DFT results

GdV2O4 (Pnma, No. 62) by HSE06 hybrid DFT => formation energy from the elements -2.95 eV per atom
(0 0 1) InNbO4 surface (P2/c, No. 13) by r2SCAN+rVV10 => ionization energy (IE) calculated with a semilocal XC functional 7.43 eV, CBM depth below vacuum (semi-local functional) 3.63 eV
Ga2GeTe (I-42d) by r2SCAN+rVV10 => splitting between the lowest and next conduction bands at the conduction band minimum 0.53 eV, smallest separation ΔE_min to the next band for near-edge hole states 0.00 eV, minimum eigenvalue of the hole effective-mass tensor 0.29 m₀, hole effective mass in the heaviest direction 0.36 m₀, magnitude of the exchange splitting of the valence band edge 0.00 eV, splitting between the top two valence bands at the VBM 0.00 eV
scheelite SrWO4 by py-sc-fermi, on r2SCAN's energies with HSE06's band edges => EF − EV at 700 K 1.68 eV, base-10 logarithm of the hole carrier concentration per cubic centimeter at 700 K 9.1